Within r2SCAN, YRhSi in No. 62 is found to have an avg. Bader vol. (Y) of 14.6 Å³, an avg. Bader vol. (Rh) of 21.6 Å³ and an avg. Bader vol. (Si) of 17.7 Å³.
PbMgO3 in R3c was studied in r2SCAN, where its avg. Bader charge (Pb) equals 2.10 e, its avg. Bader charge (Mg) equals 1.76 e and its avg. Bader charge (O) equals -1.28 e.
Within r2SCAN+U, MnSnSbO₆ in No. 15 is found to have an avg. Bader vol. (Mn) of 8.6 Å³, an avg. Bader vol. (Sn) of 9.9 Å³, an avg. Bader vol. (Sb) of 8.9 Å³ and an avg. Bader vol. (O) of 12.6 Å³.
FrK5I6 in C2/m was studied in HSE06, where its computed band-gap energy equals 4.8 eV.
Within HSE06, Na₆FeCl₈ in No. 225 is found to have a largest magnitude of the magnetisation integrated over one Fe-centred atomic sphere of 3.65 μ_B.
Within r2SCAN, ScCoCuIn in No. 216 is found to have a color coordinate L* of 72, a CIELAB a* of 5, a b* coordinate in CIELAB colour space of 1 and a CIELAB chroma C* of 5.
Within r2SCAN, PtCrO₄ in No. 109 is found to have an avg. Bader vol. (Pt) of 11.9 Å³, an avg. Bader vol. (Cr) of 7.0 Å³ and an avg. Bader vol. (O) of 10.5 Å³.
NaOsBr₅ in No. 15 was studied in r2SCAN+rVV10, where its me* equals 7.90 mₑ.